Calculated properties

| crystal | case | method | TS bond length of the new H-O bond [Å] | TS bond length of the new Si-O bond [Å] | saddle-point distance R(O···H) of the bond broken in the reaction [Å] | saddle-point distance R(Si···O) of the bond broken in the reaction [Å] | lower limit on ν_i of the TS imaginary mode [1/cm] |
|---|---|---|---|---|---|---|---|
| (101)-oriented alpha-cristobalite SiO₂ with a silanol number of 4.9 OH/nm2 (all single silanols) | reaction OH* + phenol → OPh* + H2O (surface group's replacement), cell area 1.63 nm² | r²SCAN+rVV10 | 1.14 | 1.96 | 1.27 | 1.75 | 889 |